[r2SCAN] Rh5Ti6W (Cmmm, #65): plasma frequency = 4.03 eV, rms Fermi velocity = 3.18 ×10⁵ m/s, resistivity times mean free path = 10.4 ×10⁻¹⁶ Ω m², lowest plasma frequency = 3.58 eV, highest plasma frequency = 4.79 eV, resistivity times mean free path along best axis = 7.61 ×10⁻¹⁶ Ω m²
[r2SCAN] Ca3In7Ir4 (C2/m, #12): plasma frequency = 3.60 eV, rms Fermi velocity = 4.99 ×10⁵ m/s, resistivity times mean free path = 20.1 ×10⁻¹⁶ Ω m², lowest plasma frequency = 2.78 eV, highest plasma frequency = 4.62 eV, resistivity times mean free path along best axis = 12.5 ×10⁻¹⁶ Ω m²